When a Ga atom (bonded to 4 O; 3.65 Å from the defect) at an O vacancy holding one H (charge +1; as H on metal; the missing O was bonded to 1 Ga and 3 Zn; nearest metals Zn at 2.0 Å, Zn at 2.0 Å, Ga at 2.1 Å, Zn at 2.1 Å and Ga at 3.2 Å) in a-GaZnO (Ga:Zn = 1:1) is calculated with HSE06 on r²SCAN geometries (remark: such values missed their lab check; a learned potential made the glass), the ⁷¹Ga QCC (C_Q) is 23.2 MHz.

We ran BEEF-vdW on rev-vdW-DF2 geometries on an ordered monolayer of the thiol C11H25NS (R-SH → RS* + ½ H2, R = 11-aminoundecyl) on bare TiN(100) (remark: not checked against measurements; a small difference, which magnifies errors) and found that its reaction energy ΔEr per molecule inserted into the monolayer (from 3.20 to 3.74 molecules/nm², negative if downhill) is 0.4 eV and its reaction energy ΔEr per molecule inserted into the monolayer (from 3.74 to 4.48 molecules/nm², negative if downhill) is -3.6 eV.

We ran r²SCAN on an O atom (bonded to 4 In; 3.05 Å from the defect) at an O vacancy with one H 2.3 Å away (charge -1; as H on metal; the missing O was bonded to 3 In; the metals nearest to the vacant site are In at 1.3 Å, In at 2.0 Å, In at 2.5 Å, In at 3.7 Å and In at 3.8 Å) in a-InGaO (In:Ga = 3:1) (remark: not checked against measurements; a learned potential made the glass; the structure isn't a minimum in HSE06; it may ionize in a larger cell; metals trap two of the electrons, and in HSE06 such forms are almost never as stable as charge +1; without the cell's charged background, about 0.2 eV higher per unit of positive charge; with the core hole its sign may differ) and found that its initial-state chemical shift of the O 1s binding energy from its mean in the defect-free film is 0.00 eV and its initial-state ΔBE(O 1s) vs. the same atom without the defect is 0.13 eV.

We ran GGA-PBEsol on the band of the O-H stretch of hydrogen-bonded OH bonded to Si (one mode per cell) at the reacting site before the step Hf-O-H* + Ti(OMe)4 → Hf-O-Ti(OMe)3* + MeOH (earlier: HfCl4 binds at O-H and loses Cl as HCl, then H2O replaces the grafted group's Cl with OH, releasing HCl (three times)) on SiO2(101) (α-cristobalite, 4.9 single silanols/nm²) (simulation cell of 1.6 nm²) and found that its average length of the bonds undergoing the stretching vibration is 1.002 Å.

We ran LDA on wurtzite BeO alloyed with Mg at 4.17% of the cation sites (σ = 0, Be46Mg2O48 SQS (one configuration), homogeneous P reversal, wurtzite → h-BN-like → inverted wurtzite) and found that its spontaneous polarization Ps (half the switched charge along c) is 123.6 μC/cm².

We ran HSE on a Rh-on-Ga substitution in zincblende GaP (F-43m, No. 216) (remark: less sure for a partly filled d or f shell) and found that its (0/1+) thermodynamic transition level above the valence band edge is 0.40 eV, its (0/1+) thermodynamic transition level below the conduction band edge is 1.86 eV, its (1−/0) thermodynamic transition level above the valence band edge is 1.23 eV, its (1−/0) thermodynamic transition level below the conduction band edge is 1.03 eV, its (2−/1−) thermodynamic transition level above the valence band edge is 1.60 eV and its (2−/1−) thermodynamic transition level below the conduction band edge is 0.66 eV.

We ran harmonic transition-state theory on rev-vdW-DF2 on the decomposition of SiH3Cl* into SiH3* and Cl* over Si-terminated C54 TiSi2(111) with CH3 preadsorbed at 10.3 × 10¹⁴ cm⁻² (A = 1.36 nm²) (remark: this method missed its lab check on clean surfaces' barriers; the layer has a lower arrangement that the search missed; the surface itself rearranges; counts from the reactant's rearranged layer; the top may be too high, as its layer is in a higher form than the reactant's; may include a further rebuilding of the surface; the barrier may be too low, as DFT didn't follow the whole path) and found that its log10 of the reactive sticking coefficient at 300 °C, neglecting site blocking by the layer is -23.8.

We ran CCSD(T)//ωB97X-D3(BJ) on the gas-phase dissociative ionization e⁻ + GeMe3(OMe) → GeMe3 + OCH3⁺ (rearranged) + 2 e⁻ (remark: not checked against measurements) and found that its thermochemical reaction threshold ΔE(0 K) is 11.28 eV.

We ran r²SCAN on an O atom (bonded to 4 Zn; 2.97 Å from the defect) at an O vacancy holding one H (charge +1; as H on metal; the missing O was bonded to 1 Ga and 3 Zn; nearest metals Zn at 1.7 Å, Zn at 2.1 Å, Zn at 2.2 Å, Ga at 3.0 Å and Zn at 3.4 Å) in a-GaZnO (Ga:Zn = 1:5) (remark: not checked against measurements; a learned potential made the glass; without the cell's charged background, about 0.2 eV higher per unit of positive charge; with the core hole its sign may differ) and found that its initial-state chemical shift of the O 1s binding energy from its mean in the defect-free film is 0.12 eV and its initial-state ΔBE(O 1s) vs. the same atom without the defect is 0.09 eV.

We ran PBEsol on rescaled r²SCAN geometries on a free-standing 1.88 nm thick (112) film of Al3Hf (I4/mmm) (D022 structure, 8 atomic layers, 300 K, current along [11-1]) (remark: not checked against measurements) and found that its ballistic Landauer conductance per width is 8.33 G₀/nm, its Sharvin conductance per unit cross section GSh/A is 0.344 ×10¹⁵ S/m², its ballistic conductance per unit area normalised by its bulk value is 0.709 and its conductivity relative to bulk at the same constant relaxation time is 0.458.

We ran GGA-PBEsol on a monolayer of NbOI2-structured NbOClBr with its Cl above and its Br below (relaxed from a polar initial structure) (remark: not checked against measurements) and found that its theoretical bandgap energy is 0.79 eV.

We ran r²SCAN+rVV10 on an isolated Cu adatom on Pt(111) covered with 0.25 ML of O (remark: not checked against measurements; the program warned about an electronic state; the added element's arrangement is assumed) and found that its Ed (hopping, easiest direction) is 0.246 eV.